Computed values

We ran HSE06 on r2SCAN geometries on an O atom (bonded to 3 In and 1 Ga; 2.88 Å from the defect) at an O vacancy (charge +2; the missing O was bonded to 2 Ga; nearest metals Ga at 2.2 Å, Ga at 2.7 Å, Ga at 2.9 Å, In at 3.4 Å and In at 3.5 Å) in a-InGaO (In:Ga = 1:2) (remark: such values missed their lab check; a learned potential made the glass) and found that its ¹⁷O quadrupole coupling C_Q (eQV_zz/h) is 2.68 MHz.

We ran transition-state theory on r2SCAN+rVV10 on the reaction Si-H + H2 → Si-H + H2 of one molecule with one Si-H bond in hydrogenated a-SiCN containing 21 atom % H (Si$_{46}$N$_{32}$C$_{26}$H$_{28}$ supercell) (at one 1.46 Å bond picked for a low product, with the attacked Si bonded to 1 H, 2 N and 1 C, and the leaving H to 1 Si) (remark: not checked against measurements; the glass is a bond-switching model; other bonds change too; this glass's gap and easiest reactions may be those of defects; may be several orders of magnitude too high; no tunnelling or back reaction) and found that its log₁₀ k (k in s⁻¹, from the reactant complex, 25 °C) is -32.6 and its log10 per-bond rate (s⁻¹, equilibrated with 1 bar of gas, 25 °C) is -33.6.

We ran PBEsol on r2SCAN geometries on P interstitial in a-Ru$_{70}$Ta$_{30}$ (relaxed from the largest voids, mean over sites) (remark: the same calculation in r2SCAN missed its lab check; a learned potential made the glass; single hops understate the barrier to diffusion) and found that its E$_m$ of the easiest single hop is 1.16 eV.

When t-phase Hf$_{0.5}$Zr$_{0.5}$O$_2$ (P42/nmc) anion-doped with S on 1.56% of the anion sublattice (stress-free, one quasi-random Hf16Zr16O63S cell) is calculated with HSE06 (remark: not checked against measurements; the tetragonal cell is distorted, and is tetragonal only on average), the average high-frequency dielectric constant ε$_∞$ is 4.56.

When La migration by the vacancy mechanism in NiSi2 in Fm-3m (on Si's site, paired with a vacancy of Si) is calculated with RPBE on r2SCAN geometries (remark: not checked against measurements), the binding energy of the solute–vacancy pair (positive values mean binding) is 2.69 eV.

We ran LAK on r2SCAN geometries on an O atom (bonded to 2 Ga and 1 Zn; 2.95 Å from the defect) at an O vacancy holding one H (charge +1; as H on metal; the missing O was bonded to 1 Ga and 2 Zn; nearest metals Ga at 1.7 Å, Zn at 2.0 Å, Zn at 2.2 Å, Zn at 2.9 Å and Zn at 3.8 Å) in a-GaZnO (Ga:Zn = 1:1) (remark: such values missed their lab check; a learned potential made the glass) and found that its ¹⁷O quadrupole coupling C_Q (eQV_zz/h) is 4.40 MHz.

We ran HSE06 on r2SCAN geometries on a Ga atom (bonded to 4 O; 3.27 Å from the defect) at interstitial H (charge -1; as H on metal; nearest metals In at 1.8 Å, In at 1.9 Å, Zn at 3.0 Å, In at 3.2 Å and Ga at 3.2 Å) in amorphous In-Ga-Zn oxide (In:Ga:Zn = 3:2:1) (remark: such values missed their lab check; a learned potential made the glass; usually not the lowest form at this charge; includes a lasting rearrangement of the glass) and found that its nuclear quadrupole coupling constant C_Q of ⁷¹Ga is 22.0 MHz.

When chromium diffusing by the vacancy mechanism in cobalt disilicide in Fm-3m, #225 (on Co's site, paired with a vacancy of Co) is calculated with optB86b-vdW on r2SCAN geometries (remark: not checked against measurements; an upper bound; activation energies built on it missed their lab check), the activation energy for migration in three dimensions is 2.38 eV and the highest transition-state energy among the impurity hops, referenced to the ground-state impurity–vacancy complex is 2.15 eV.

We ran r2SCAN on a freestanding 3.15-nm-thick (100)-oriented thin film of AlOs in Pm-3m, #221 (21 atomic layers, both faces Al-terminated, 300 K, current along [010]) (remark: not checked against measurements) and found that its ballistic conductance per unit width is 45.4 G₀/nm, its specific ballistic conductance G$_b$/A is 1.12 ×10¹⁵ S/m², its ballistic G/A as a fraction of the bulk value is 0.888 and its σ/σ$_{bulk}$ (same constant τ) is 0.808.

We ran optB88-vdW on rev-vdW-DF2 geometries on an ordered monolayer of the phosphonic acid C6H7O3P (R-PO(OH)2 → RPO3H* + ½ H2, R = phenyl) on clean (110) facet of NiAl (3.46 molecules per nm², 2 per cell) (remark: this kind of calculation missed its lab check; such changes were mostly too negative; noisy by about 0.05 eV) and found that its work function change upon coating is -1.89 eV.

We ran r2SCAN on an O atom (neighbours Zn at 1.95 Å (which has 4 O), In at 2.11 Å (5 O), In at 2.15 Å (6 O), In at 2.20 Å (6 O); 2.27 Å from the defect) at an O vacancy with one H 3.9 Å away (charge +1; as H on metal; the missing O was bonded to 1 In and 3 Zn; the metals nearest to the vacant site are Zn at 2.0 Å, Zn at 2.1 Å, Zn at 2.4 Å, In at 2.5 Å and In at 3.0 Å) in In-Ga-Zn oxide (amorphous, 3:1:1 metal atomic ratio) (remark: not checked against measurements; a learned potential made the glass; without the cell's charged background, about 0.2 eV higher per unit of positive charge; with the core hole its sign may differ) and found that its initial-state O 1s binding energy relative to the average for oxygen in the defect-free film is 0.48 eV and its initial-state chemical shift of the O 1s XPS binding energy from the same atom's defect-free value is 0.89 eV.

We ran HSE06 on the F$_{\mathrm{O}}$-P$_{\mathrm{Si}}$ complex in disilicon dinitride oxide in Cmc2$_1$, #36 (charge +1, spin 1/2, about C1 symmetry, nucleus: P with 3 N at 1.64 to 1.65 Å, part of the defect and with the most spin) (remark: the isotropic part lacks core polarization) and found that its eigenvalue of A(³¹P) closest to zero is 1645 MHz, its intermediate-magnitude principal value of the ³¹P hyperfine tensor is 1650 MHz and its largest-magnitude eigenvalue of A(³¹P) is 2186 MHz.

When V_N near the Al$_{0.25}$Ga$_{0.75}$N/GaN(0001) interface, with the Al$_{0.25}$Ga$_{0.75}$N pseudomorphic (4.2 Å into the GaN from interface 1, the Ga face, (0001), of GaN against Al0.25Ga0.75N, total charge +2, reaction: H in the N vacancy → the vacancy + H on a nearby anion) is calculated with r2SCAN (remark: one path at one site in one model; the products have a lower arrangement; only H's modes are counted; not checked against measurements), the zero-point vibrational energy (ZPVE) correction to the forward barrier height, with H is 0.010 eV, the zero-point energy contribution to the forward reaction barrier for deuterium is 0.007 eV, the change in reverse barrier height due to zero-point energy, H case is -0.157 eV, the ΔE$_{ZPE}$,rev (D) is -0.111 eV, the change in reaction energy due to zero-point energy, for hydrogen is 0.166 eV and the zero-point energy contribution to ΔE of reaction, with deuterium is 0.118 eV.

When the aqueous cleavage of the Si-O bond of Si(OH)3-OAl(OH)3⁻ (a cluster model of a silicate of Al) by F⁻ (3 further explicit waters, etchant at 1 mol/L, associative path) is calculated with ωB97M-V/SMD//B3LYP-D4 (remark: this method missed its lab check; the change with temperature is unreliable; continuum solvation is poor at so high a charge; the metal has fewer neighbors than in many solids, so may react far more easily than its film; the metal may hold too few waters; forms with a further bridge, which can be much lower, were left out), the Gibbs free energy barrier at 80 °C (largest rise from the reactants or any preceding minimum) is 103.8 kJ/mol and the log10 of the Eyring rate constant per bond (s⁻¹) at 80 °C and 1 M etchant is -2.5.

When the band of the symmetric Mo-Cl stretch of Cl bonded to Mo (mixed with the skeletal bend at Mo bonded to two Cl and three O; torsion of OH bonded to Si; one mode per cell) at the reacting site after the step O-MoOCl3* + H2O → O-MoOCl2(OH)* + HCl (earlier: MoOCl4 binds at O-H and loses Cl as HCl) on α-cristobalite SiO2(101) with 4.9 single silanols per nm² (1.6 nm² cell) is calculated with rev-vdW-DF2 (remark: not checked against measurements; the product may have lower forms; less sure, as it couples to atoms that were held), the IR intensity per cell with the field normal to the surface is 0.7 km/mol.

We ran HSE06 on r2SCAN geometries on an H atom (of a hydroxyl; nearest O at 0.978 and 1.76 Å; its O has In at 2.05 Å (which has 6 O), In at 2.12 Å (6 O)) at interstitial H (charge +1; as a hydroxyl; nearest metals Ga at 2.3 Å, In at 2.5 Å, Zn at 2.5 Å, In at 2.8 Å and In at 3.4 Å) in InGaZnO$_4$ with an amorphous structure (remark: such values missed their lab check, which had only other elements; a learned potential made the glass; includes a lasting rearrangement of the glass) and found that its ²H QCC (C_Q) is 0.246 MHz and its asymmetry parameter of the nuclear quadrupole interaction is 0.09.

When the Y$_{\mathrm{Al}}$-V$_{\mathrm{N}}$ complex in aluminium nitride (charge +2, spin 1/2, about Cs symmetry, nucleus: N with 4 Al at 1.82 to 1.91 Å, 1.82 Å from the atom with the most spin, mean of 2 alike) is calculated with HSE06, the principal component of A(¹⁴N) with the smallest absolute value is 3.70 MHz, the principal component of A(¹⁴N) with the second-largest magnitude is 3.74 MHz, the ¹⁴N HFC tensor principal value of greatest magnitude is 8.38 MHz and the part of the ¹⁴N hyperfine constant a$_{iso}$ due to core-electron spin polarization is -1.37 MHz.

When diffusion of interstitial palladium in moly disilicide in I4/mmm, #139 is calculated with RPBE on r2SCAN geometries (remark: not checked against measurements), the barrier to migration parallel to the (001) plane is 2.83 eV and the upper bound on the 3D migration barrier is 3.43 eV.

When the Ta(CH$_3$)$_2$Cl adsorbate on the Al termination of Al$_3$Ta(110) with an existing C$_2$H$_5$ adlayer (2.9 C$_2$H$_5$ nm⁻²) (1.4 nm² cell) is calculated with optB88-vdW//rev-vdW-DF2 (remark: the same calculation in rev-vdW-DF2 missed its lab check on clean surfaces), the ΔE$_{form}$ (ref. Ta(s), CH$_4$(g), HCl(g), H$_2$(g)) is -0.20 eV and the weakening of adsorption relative to the clean surface (positive if weaker) is -0.07 eV.

We ran r2SCAN + T-matrix and Boltzmann transport on Cl$_{\mathrm{C}}$ in 3C-carborundum (charge +2, 1 unpaired electron, no free-carrier scattering, 1e20 defects/cm³, 300 K, relaxation-time approximation) (remark: this method missed its lab check on dopants that give free carriers; the defect's scattering is probably a little low; leaves out scattering by the defect's spin or reorientation; may not be converged in the phonon mesh) and found that its upper cutoff frequency for 50% of the cumulative phonon thermal conductivity is 2.1 THz and its MFP below which phonons contribute 50% of the lattice thermal conductivity is 2600 nm.

When an ordered monolayer of the carboxylic acid C19H38O2 (R-COOH → RCOO* + ½ H2, R = octadecyl) on bare Pt(111) (4.28 molecules per nm², 2 per cell) is calculated with optB88-vdW on rev-vdW-DF2 geometries (remark: this kind of calculation missed its lab check; such changes were mostly too negative; noisy by about 0.05 eV), the work function change upon coating is -1.94 eV.

We ran r2SCAN on MgZnO2 (Pmc21) with Al on 6.25% of the Mg sites (1.3×10²¹ cm⁻³) (ordered alloy, periodic array of neutral dopants, at the undoped r2SCAN lattice, no spin-orbit coupling) (remark: not checked against measurements) and found that its E$_F$ relative to the CB edge (undoped host, rigid bands, equal number of added electrons) is 1.096 eV and its density of states at the Fermi energy for a rigid-band model of the pristine host with equal electron density is 2.3e+21 per eV per cm³.

When gaseous Ge(SiH3) (name: (silyl)germanium) is calculated with binary-encounter-Bethe (BEB) theory on G0W0 levels//ωB97X-D3(BJ) (remark: not checked against measurements), the total ionisation cross section σ$_{ion}$ for 8 eV electrons is 0.0703 Å², the total ionisation cross section σ$_{ion}$ for 10 eV electrons is 0.789 Å², the total ionisation cross section σ$_{ion}$ for 12 eV electrons is 1.71 Å², the total ionisation cross section σ$_{ion}$ for 15 eV electrons is 3.35 Å², the total ionisation cross section σ$_{ion}$ for 20 eV electrons is 5.81 Å² and the total ionisation cross section σ$_{ion}$ for 30 eV electrons is 8.51 Å².

When the reaction Cu(P(CH3)3)(Cp)* → Cu(cyclo[CCHCHCHCH])(P(CH3)3)* + H* on Al-terminated θ-CuAl2(001) precovered with 6.0 C2H5 per nm² (1.83 nm² cell) is calculated with r2SCAN+rVV10//rev-vdW-DF2 (remark: the same calculation in rev-vdW-DF2 missed its lab check on clean surfaces' barriers; the barrier may be too high, as the path starts above the reactants' lowest state; the surface itself rearranges; the layer rearranges into a higher form than its reference, and a lower one may exist; the search may have missed a lower arrangement of the layer), the apparent activation barrier, referenced to the gas-phase reactant is 2.10 eV.

We ran r2SCAN on Se-substituted In$_2$O$_3$ (Ia-3, 4.17% of the O sublattice, dopant concentration 1.9×10²¹ cm⁻³) (periodic array of neutral dopants, at the undoped r2SCAN lattice, no spin-orbit coupling) (remark: not checked against measurements) and found that its calculated band centre of the Se p gap band above the VBM is 0.51 eV, its calculated Se-p impurity band bottom relative to E$_V$ is 0.14 eV, its calculated selenium p gap-level top above the VBM is 0.77 eV, its occupation of the in-gap Se p state is 100 % and its fraction of the Se p level in the band gap residing on Se is 28 %.

When the reaction Rh(CH2CHCH2)2* + O* → Rh(CH2CHCH2)(CH2CHCH)* + OH* on Rh(100) is calculated with r2SCAN+rVV10//rev-vdW-DF2 (remark: this method puts whole depositions too far uphill), the reaction energy at infinite separation of the adsorbed species is -0.18 eV.

When the B$_{\mathrm{Si}}$-Te$_{\mathrm{Si}}$ complex in elemental silicon (charge 0, spin 1/2, about Cs symmetry, nucleus: Si with 4 Si at 2.36 Å, 8.13 Å from the atom with the most spin) is calculated with HSE06 (remark: the cell is far too small for this state; sensitive to the k-mesh; the isotropic part lacks core polarization), the ²⁹Si A-tensor principal component of least magnitude is -18.2 MHz, the intermediate-magnitude principal value of the ²⁹Si hyperfine tensor is -18.4 MHz and the ²⁹Si A-tensor eigenvalue of greatest magnitude is -18.9 MHz.

We ran rev-vdW-DF2//r2SCAN+rVV10 on the reaction F(g) → F(surface) on initially clean Nb(110) after adsorption of 6.5 F atoms per nm² (0.92 nm² cell) (remark: r2SCAN+rVV10 missed its lab check) and found that its mean differential reaction energy over the range from zero to this coverage is -5.96 eV.

When a surface Hf atom (bonded to 6 O, and to N of the adsorbate; 0.6 Å below the adsorbate-free surface's top heavy atom) beside intact adsorbed HfCp(NMe2)3 on clean monoclinic HfO$_2$(001) slab (coverage 0.95 per nm²) is calculated with r2SCAN ΔSCF on r2SCAN+rVV10 geometries (remark: its lab check passed, but had no case like this; the surface is metastable, as it has a lower form; partly dissociated, with a bond stretched by over 18%; its calibration, in a metal, may not carry over; a bond of the surface opens; less sure for a transition metal in a compound), the binding energy E$_b$ of the hafnium 4f7/2 level with respect to the vacuum level of the surface without adsorbates (calibrated to one measured line) is 21.90 eV.

When the band of the antisymmetric Mo-N stretch of N bonded to two C and two Mo (mixed with the skeletal bend at N bonded to two C and two Mo; one mode per cell) at the reacting site before the step NMe2* → MeN=CH2* + H* (earlier: NMe2 is adsorbed alone) on pristine Mo(110) slab (1.1 nm² cell) is calculated with PBEsol (remark: not checked against measurements), the IR intensity per cell with the field normal to the surface is 0.0 km/mol.

When the band of the symmetric N-H stretch of NH2 bonded to Hf (the lower in wavenumber of 2 such; one mode per cell) at the reacting site after the step N-H* + N-Hf(NH2)3* → (N)2Hf(NH2)2* + NH3 (earlier: HfCl4 binds at N-H and loses Cl as HCl, then NH3 replaces the grafted group's Cl with NH2, releasing HCl (three times)) on β-Si$_3$N$_4$(0001) with NH$_2$ and NH coverages of 6.0 and 6.0 nm⁻² (1.5 nm² cell) is calculated with PBEsol (remark: not checked against measurements; the product may have lower forms; rough, from few k-points), the total in-plane IR intensity per cell (both components added) is 5.7 km/mol.

We ran r2SCAN+rVV10 on a parallel bilayer of GaSe-type InS on SnSe$_2$ in AbC AbbA stacking (sites lettered from the bottom, anions in capitals, strained to a common lattice) (remark: not checked against measurements) and found that its interlayer separation measured between the facing planes of atoms is 3.073 Å, its potential step (top vacuum minus bottom vacuum) is 6.4 mV, its interlayer C-mode frequency (rigid-layer approximation) is 14.9 1/cm, its interlayer breathing mode frequency in the rigid-layer approximation is 25.5 1/cm and its interlayer charge transfer (electrons moved from the lower to the upper layer) is -0.23 ×10¹² cm⁻².